Calculated properties

We ran AMSET (on r2SCAN's bands) on MgCdGe₂P₄ (Pc, No. 7) and found that its μ_n in the cell is 192.9 cm² V⁻¹ s⁻¹ and its hole mobility in the cell is 219.3 cm² V⁻¹ s⁻¹.

We ran AMSET (on r2SCAN's bands) on Mg2Cd3Ge5P10 (I-4) (light: 520, lifetime: 1, gap: HSE06, bands: semilocal) and found that its μ_n in the cell is 518.7 cm² V⁻¹ s⁻¹ and its hole mobility in the cell is 245.7 cm² V⁻¹ s⁻¹.